LAK on r²SCAN geometries run on amorphous indium-zinc oxide (1:5 In:Zn), Zn atom (bonded to 4 O; 3.46 Å from the defect) at an O vacancy (charge +2; the missing O was bonded to 4 Zn; nearest metals Zn at 2.1 Å, Zn at 2.4 Å, Zn at 2.5 Å, Zn at 3.1 Å and Zn at 3.2 Å) (remark: such values missed their lab check; a learned potential made the glass; includes a lasting rearrangement of the glass) finished: C_Q(⁶⁷Zn) = 23.6 MHz
r2SCAN run on amorphous oxide with a metal composition of In:Ga:Zn = 1:1:4, Zn atom (bonded to 4 O; 3.90 Å from the defect) at an O vacancy holding one H (charge +1; as H on metal; the missing O was bonded to 2 Ga and 2 Zn; nearest metals Ga at 1.8 Å, Ga at 1.9 Å, Zn at 2.5 Å, Zn at 2.7 Å and Zn at 3.3 Å) (remark: such values missed their lab check; a learned potential made the glass; includes a lasting rearrangement of the glass) finished: C_Q(⁶⁷Zn) = -10.6 MHz, quadrupolar asymmetry parameter ηQ = 0.69
LAK on r²SCAN geometries run on amorphous Ga-Zn oxide (Ga:Zn = 1:2), Zn atom (neighbours O at 1.97, 2.02, 2.13 and 2.24 Å; H at 1.64 Å; nearest metal Zn at 2.57 Å; 1.64 Å from the defect) at interstitial H (charge -1; as H on metal; nearest metals Zn at 1.6 Å, Zn at 1.7 Å, Zn at 2.3 Å, Zn at 2.5 Å and Ga at 2.9 Å) (remark: such values missed their lab check; a learned potential made the glass; usually not the lowest form at this charge) finished: C_Q(⁶⁷Zn) = -14.7 MHz, quadrupolar asymmetry parameter ηQ = 0.41
HSE06 on r²SCAN geometries run on amorphous oxide with a metal composition of In:Ga:Zn = 1:3:6, Zn atom (neighbours O at 1.90, 1.91, 2.05 and 2.09 Å; nearest metal Zn at 2.88 Å; 2.42 Å from the defect) at interstitial H (charge +1; as a hydroxyl; nearest metals Zn at 2.3 Å, Zn at 2.4 Å, Zn at 2.8 Å, Zn at 2.9 Å and In at 2.9 Å) (remark: such values missed their lab check; a learned potential made the glass) finished: C_Q(⁶⁷Zn) = -21.0 MHz, quadrupolar asymmetry parameter ηQ = 0.66